Computed values

When Zn$_{4}$Li$_{3}$RbF$_{12}$ in #204 is calculated with r2SCAN, the distance to the next valence band is 0.00 eV.